DFT results

According to mTASK, a (11-20)-oriented ordered Mg0.25Cd0.75S0.75Se0.25 surface (P3m1) (10.4-Å-thick slab) has a calculated smallest direct gap of 3.490 eV.
According to EAM (force field), a (0001)-oriented D019 Co3Mo surface (8.1-Å-thick slab) has a surface energy of 1.8 J/m2.
At the HSE03 level, sulfur incorporated on the nickel sublattice (site 1 of 2) in Ni4SrO8 (R-3m) (substituted fraction x = 1/8) shows a net spin moment of the cell of 5.893 μB and a largest spin moment on one atom of 1.731 μB.
At the HSE06+D3(BJ) level, a nanosheet of TiZr2Se3Te3 (Cm) (2L) shows a calculated band gap of 0.0 eV.
According to vdW-DF, LuFeNO (P4/mmm) has a net moment of 1.0 μB/atom.
According to DFT-r2SCAN, a (110)-oriented CrRb3H6 surface (Fm-3m) (9.3-Å-thick slab) has a surface energy of 0.4 J/m2.
According to r2SCAN+SOC, a (110)-oriented ZnPd2Sc3 surface (P4/mmm) (4.7-Å-thick slab) (remark: doubtful: it includes the strain energy of another functional's geometry) has a surface energy of 1.3 J/m2.
According to SevenNet-l3i5 (machine-learned potential), a neutral nitrogen monovacancy (next to 3 Hf and 3 Nb) in NbHfN2 (P-6m2) (48-atom supercell, referenced to the pure elements) has a defect formation energy of 2.8 eV.
At the DFT-HSE06 level, NiY3Te (P21/m) shows a density of states within about 0.4 eV of the Fermi level of 0.640 states/eV per atom.
According to SevenNet-l3i5 (machine-learned potential), a (110)-oriented SnAuAg surface (F-43m) (13.6-Å-thick slab) has a surface energy of 0.5 J/m2.
At the DFT-r2SCAN level, lutetium incorporated on the yttrium sublattice in TaYN2 (R-3m) (substituted fraction x = 1/7) shows a lattice constant a of 3.229 Å, a lattice constant c of 16.05 Å, a mean distance from the doped site to its 6 nearest neighbours of 2.353 Å and a change in volume per atom of -0.605 %.
According to DFT-r2SCAN, CuB2SnO6 (P-1) has a largest spin moment on one atom of 0.736 μB.